Simulation summary

Compound & Case & Method & Remark & Gibbs energy of the reactant complex relative to the separated reactants (25 °C) [kJ/mol] & Gibbs energy of the first transition state relative to the separated reactants (Si-C breaks and 2 H transfers, 25 °C) [kJ/mol] & Gibbs energy of the first intermediate relative to the separated reactants (with the bond broken and nothing in its place, 25 °C) [kJ/mol] & Gibbs energy of the second intermediate relative to the separated reactants (with the bond broken and nothing in its place, 25 °C) [kJ/mol] & Gibbs energy of the product complex relative to the separated reactants (25 °C) [kJ/mol] \\
\hline
acid hydrolysis of the Si–C bond in the low-k organosilicate cluster model Si(CH₃)₂(OH)-CH₃ by aqueous H₃O⁺ & dissociative reaction path, 1 M etchant, 3 added explicit waters & ωB97M-V/C-PCM//B3LYP-D4 & this method missed its lab check; probably too high, as the hydronium must stay beside the bond & 29.4 & 159.0 & 109.7 & 117.1 & -66.5 \\